Simulation summary

According to ωB97M-V/SMD//B3LYP-D4 with no outer waters, the aqueous [Hf(SO4)2(H2O)4] complex (dodecahedral, singlet, ligand bound by 4 sulfuryl O; ligand, in any protonation state: sulfate) has a lowest Wiberg bond order from Hf to the ligand's sulfuryl O of 0.46, a highest Wiberg bond order from Hf to the ligand's sulfuryl O of 0.52, a lowest Wiberg index between hafnium and an aqua ligand of 0.37 and a maximum Hf–OH₂ Wiberg bond index of 0.42.